DFT-HSE06 run on Ta2TiC2Si (space group I4mm, no. 107), V_Ti×, relative to the pure elements, supercell of 30 atoms (remark: doubtful: it includes the strain energy of another functional's geometry) finished: energy of formation = 7.14 eV